DFT results

Co3Pt4Cu5 (P3m1, trigonal); r2SCAN; volume 12.9 Å³ per atom
Rb2CaHgF6 (Fm-3m, cubic); rMS-RPBEl; volume 19.9 Å³ per atom